{"compound": "Ta2Si (ditantalum silicide)", "space_group": "I4/mcm", "system": "beryllium substitutional on silicon (Be(Si)), dopant: Be, 12.5%", "method": "HISS", "near-Fermi-level density of states (DOS, window half-width ≈ 0.4 eV) [states/eV per atom]": 0.383}
{"compound": "AuCu6Sn5", "space_group": "P-6m2", "system": "Mn substituting for Cu (site 1 of 3), 1 in 18", "method": "DFT (PBEsol)", "energy of substitution [eV]": 0.6}
{"compound": "AgMnInTe3", "space_group": "P1", "system": "iodine substitutional on tellurium (I(Te)) (next to 1 Ag, 1 In and 2 Mn), site fraction 1/18", "method": "TASK", "cell spin magnetic moment [Bohr magnetons]": 1, "highest spin magnetic moment among all atomic sites [Bohr magnetons]": 4.526}
{"compound": "Zr6AlCrO2", "space_group": "Amm2", "method": "HSE06 hybrid DFT", "near-Fermi-level density of states (DOS, window half-width ≈ 0.4 eV) [states/eV per atom]": 0.510, "arithmetic mean of the Voigt and Reuss shear moduli [GPa]": 90.28, "aggregate Young's modulus Y (VRH) [GPa]": 225.5, "maximum zone-centre vibrational frequency of the computational cell [cm-1]": 397.0, "ν_H": 0.249, "polycrystalline P-wave velocity [km/s]": 6.431}
{"compound": "Sr4PtAg", "space_group": "P4/mmm", "system": "neutral strontium vacancy (V(Sr)), 24-atom simulation cell, with respect to the elemental phases", "method": "DFT (PBEsol)", "remark": "doubtful", "defect formation energy [eV]": 0.8}
{"compound": "Sc3NiZn2", "space_group": "P4/mmm", "method": "MACE-MPA-0 (machine-learned potential)", "single-crystal elastic constant C44 [GPa]": 53.47, "ν_H": 0.258, "polycrystalline P-wave velocity [km/s]": 5.205, "shear sound speed (polycrystalline) [km/s]": 2.974, "Debye temperature derived from elastic moduli [K]": 377.9}
{"compound": "cristobalite-type germanium(IV) oxide(001) surface", "space_group": "P41212", "system": "10.8 Å thick film", "method": "HSE06 hybrid DFT", "electron affinity (EA) [eV]": 5.2}
{"compound": "ZrTiSe3Te", "space_group": "Pm", "system": "antimony substitutional on tellurium (Sb(Te)) (next to 2 Ti and 1 Zr), site fraction 1/4", "method": "r2SCAN meta-GGA", "near-Fermi-level density of states (DOS, window half-width ≈ 0.4 eV) [states/eV per atom]": 0.308}
{"compound": "Al2Si2O7", "space_group": "P21/c", "system": "neutral antisite silicon on the aluminum sublattice (Si(Al)), 44-atom simulation cell, with respect to the elemental phases", "method": "r2SCAN+D4", "remark": "doubtful: it includes the strain energy of another functional's geometry", "defect formation energy [eV]": 4.7}
{"compound": "WAlO4(001) surface", "space_group": "P21/c", "system": "10.0 Å thick film", "method": "DFT-LDA", "vacuum work function [eV]": 4.3}
{"compound": "Au4In3Sn2Sb", "space_group": "P3m1", "method": "r2SCAN meta-GGA", "near-Fermi-level density of states (DOS, window half-width ≈ 0.4 eV) [states/eV per atom]": 0.363}
{"compound": "SrTcO3(100) surface", "space_group": "C2/m", "system": "12.2 Å thick film", "method": "DFT (PBEsol)", "valence band maximum below the vacuum level [eV]": 3.5}
{"compound": "Ni4AgAl5", "space_group": "P4/mmm", "system": "neutral Ag vacancy, 40-atom cell", "method": "BLYP", "near-Fermi-level density of states (DOS, window half-width ≈ 0.4 eV) [states/eV per atom]": 0.361}
{"compound": "AgAu5Zn3Ga6", "space_group": "C2/m", "system": "far pair", "method": "HSE06 hybrid DFT", "remark": "doubtful: it includes the strain energy of another functional's geometry", "defect pairing energy (negative when pairing is favourable) [eV]": -0.008}
{"compound": "Ni6In2BiSb", "space_group": "P-6m2", "method": "PBEsol+DMFT", "largest long-lived d-shell local moment in the paramagnetic state [Bohr magnetons]": 0.101, "maximum instantaneous local moment of a d shell [Bohr magnetons]": 0.988}
{"compound": "Ca3MgCuSe5", "space_group": "Imm2", "method": "DFT-LDA", "remark": "doubtful: it includes the strain energy of another functional's geometry", "ΔE_f [eV atom⁻¹]": -1.4}